{"compound": "wurtzite beryllium oxide(112̄0) surface", "space_group": "P6₃mc, hexagonal", "system": "8.1 Å thick film", "method": "PBE", "remark": "doubtful: it includes the strain energy of another functional's geometry", "specific surface energy [J m⁻²]": 1.77}
{"compound": "Bi₄S₄I₃Cl", "space_group": "Pm, monoclinic", "method": "r2SCAN+D3(BJ)", "calculated density [g/cc]": 6.388, "average distance from each atom to its closest neighbor [Å]": 2.773, "cell length a [Å]": 8.506, "cell parameter along the b axis [Å]": 4.128, "unit-cell edge length c [Å]": 10.22, "lattice angle β of the conventional cell [°]": 90.99}
{"compound": "CsRbSb2O6", "space_group": "Fm-3m", "system": "Sn substituting for Sb, 12.5% Sn", "method": "PBEsol", "cell length a [Å]": 8.195, "average distance from the dopant site to its 6 nearest neighbors [Å]": 2.110, "atomic volume change ΔΩ/Ω0 [%]": 0.689}
{"compound": "cubic indium nitride", "system": "magnesium dopant on an indium site (Mg_In), site fraction 1/16", "method": "PBEsol", "remark": "doubtful: it includes the strain energy of another functional's geometry", "substitutional energy [eV]": -0.19}